{"compound": "MnCu₂Ga", "space_group": "P4/mmm, #123", "system": "In substituting for Ga (In_Ga), 1 in 8", "method": "PBEsol+DMFT", "maximum PM-phase persistent d-shell moment [Bohr magnetons]": 3.103, "largest equal-time local magnetic moment of any d shell [Bohr magnetons]": 3.332}
{"compound": "Ti₅Co", "space_group": "P6₃/mmc, #194", "system": "(101̄0) facet, 4.7 Å film", "method": "PBEsol+DMFT", "maximum PM-phase persistent d-shell moment [Bohr magnetons]": 0.339, "largest equal-time local magnetic moment of any d shell [Bohr magnetons]": 1.696, "mass enhancement m*/m": 1.270}
{"compound": "Ni₆Cu₃Sn₂Sb", "space_group": "P3̄m1, #164", "method": "PBEsol+DMFT", "maximum PM-phase persistent d-shell moment [Bohr magnetons]": 0.054, "largest equal-time local magnetic moment of any d shell [Bohr magnetons]": 0.934, "mass enhancement m*/m": 1.258}
{"compound": "MnGe2Cl6", "space_group": "C2/m", "system": "neutral Cl vacancy (1-fold site), 27-atom cell", "method": "PBEsol+DMFT", "maximum PM-phase persistent d-shell moment [Bohr magnetons]": 4.876, "largest equal-time local magnetic moment of any d shell [Bohr magnetons]": 4.888}
{"compound": "Fe₂Ru₄MgGa", "space_group": "P4/mmm, #123", "method": "PBEsol+DMFT", "maximum PM-phase persistent d-shell moment [Bohr magnetons]": 2.448, "largest equal-time local magnetic moment of any d shell [Bohr magnetons]": 2.723}
{"compound": "C40 TiSi2", "space_group": "P6222", "method": "PBEsol+DMFT", "maximum PM-phase persistent d-shell moment [Bohr magnetons]": 0.052, "largest equal-time local magnetic moment of any d shell [Bohr magnetons]": 1.636, "mass enhancement m*/m": 1.094}
{"compound": "ZrMnPt₂", "space_group": "I4/mmm, #139", "method": "PBEsol+DMFT", "maximum PM-phase persistent d-shell moment [Bohr magnetons]": 3.631, "largest equal-time local magnetic moment of any d shell [Bohr magnetons]": 3.763}
{"compound": "Hf₂TiN", "space_group": "Immm, #71", "method": "PBEsol+DMFT", "maximum PM-phase persistent d-shell moment [Bohr magnetons]": 0.112, "largest equal-time local magnetic moment of any d shell [Bohr magnetons]": 1.549, "mass enhancement m*/m": 1.099}
{"compound": "K₂AgCuF₆", "space_group": "I4/mmm, #139", "system": "neutral K vacancy (V_K), 30-atom cell", "method": "PBEsol+DMFT", "maximum PM-phase persistent d-shell moment [Bohr magnetons]": 0.691, "largest equal-time local magnetic moment of any d shell [Bohr magnetons]": 0.987}
{"compound": "VMnFeGa", "space_group": "F4̄3m, #216", "system": "(110) facet, 6.0 Å film", "method": "PBEsol+DMFT", "maximum PM-phase persistent d-shell moment [Bohr magnetons]": 3.547, "largest equal-time local magnetic moment of any d shell [Bohr magnetons]": 3.692}
{"compound": "MnIr₃", "space_group": "Pm3̄m, #221", "method": "PBEsol+DMFT", "maximum PM-phase persistent d-shell moment [Bohr magnetons]": 1.989, "largest equal-time local magnetic moment of any d shell [Bohr magnetons]": 2.753, "mass enhancement m*/m": 2.897}
{"compound": "CoNi", "space_group": "P6̄m2, #187", "system": "Au substituting for Ni (Au_Ni), 8.33% Au", "method": "PBEsol+DMFT", "maximum PM-phase persistent d-shell moment [Bohr magnetons]": 1.000, "largest equal-time local magnetic moment of any d shell [Bohr magnetons]": 1.674}
{"compound": "H2CoO2", "space_group": "P-3m1", "system": "sheet, 2 layers", "method": "PBEsol+DMFT", "maximum PM-phase persistent d-shell moment [Bohr magnetons]": 2.874, "largest equal-time local magnetic moment of any d shell [Bohr magnetons]": 2.896}
{"compound": "Mg₄IrNiIn₂", "space_group": "P6̄m2, #187", "system": "Al substituting for Mg (Al_Mg) (next to 3 In, 3 Ir, 4 Mg and 1 Ni), 25% Al", "method": "PBEsol+DMFT", "maximum PM-phase persistent d-shell moment [Bohr magnetons]": 0.032, "largest equal-time local magnetic moment of any d shell [Bohr magnetons]": 0.939}
{"compound": "SrFe₂In₃", "space_group": "Cmcm, #63", "system": "Ga substituting for In (Ga_In) (8-fold site), 1 in 12", "method": "PBEsol+DMFT", "remark": "not the ground state", "maximum PM-phase persistent d-shell moment [Bohr magnetons]": 2.267, "largest equal-time local magnetic moment of any d shell [Bohr magnetons]": 2.562}
{"compound": "Mn3Al2B2", "space_group": "Cmmm", "system": "neutral Mn vacancy (6-fold site), 35-atom cell", "method": "PBEsol+DMFT", "maximum PM-phase persistent d-shell moment [Bohr magnetons]": 1.965, "largest equal-time local magnetic moment of any d shell [Bohr magnetons]": 2.544}
{"compound": "Pd₃C", "space_group": "P6₃22, #182", "method": "PBEsol+DMFT", "maximum PM-phase persistent d-shell moment [Bohr magnetons]": 0.020, "largest equal-time local magnetic moment of any d shell [Bohr magnetons]": 0.833, "mass enhancement m*/m": 1.049}
{"compound": "TaNbCo₄Ga₂", "space_group": "P4/mmm, #123", "method": "PBEsol+DMFT", "maximum PM-phase persistent d-shell moment [Bohr magnetons]": 0.506, "largest equal-time local magnetic moment of any d shell [Bohr magnetons]": 1.694, "mass enhancement m*/m": 1.906}
{"compound": "Fe₃Ga₂", "space_group": "R3̄m, #166", "method": "PBEsol+DMFT", "maximum PM-phase persistent d-shell moment [Bohr magnetons]": 1.601, "largest equal-time local magnetic moment of any d shell [Bohr magnetons]": 2.231}
{"compound": "ZrMn₆Sn₆", "space_group": "P6/mmm, #191", "method": "PBEsol+DMFT", "maximum PM-phase persistent d-shell moment [Bohr magnetons]": 2.340, "largest equal-time local magnetic moment of any d shell [Bohr magnetons]": 2.865}
{"compound": "Fe₅Pt₄Pd", "space_group": "P2/m, #10", "method": "PBEsol+DMFT", "maximum PM-phase persistent d-shell moment [Bohr magnetons]": 2.646, "largest equal-time local magnetic moment of any d shell [Bohr magnetons]": 2.848}
{"compound": "Mn₅Ge", "space_group": "Cmmm, #65", "system": "(100) facet, 5.6 Å film", "method": "PBEsol+DMFT", "maximum PM-phase persistent d-shell moment [Bohr magnetons]": 3.329, "largest equal-time local magnetic moment of any d shell [Bohr magnetons]": 3.526}
{"compound": "Ni₂MnGa", "space_group": "I4/mmm, #139", "method": "PBEsol+DMFT", "maximum PM-phase persistent d-shell moment [Bohr magnetons]": 3.347, "largest equal-time local magnetic moment of any d shell [Bohr magnetons]": 3.537}
{"compound": "Sc₂HfFe₉", "space_group": "R3̄m, #166", "system": "neutral Fe vacancy (V_Fe) (site 2 of 3), 36-atom cell", "method": "PBEsol+DMFT", "maximum PM-phase persistent d-shell moment [Bohr magnetons]": 1.068, "largest equal-time local magnetic moment of any d shell [Bohr magnetons]": 2.035}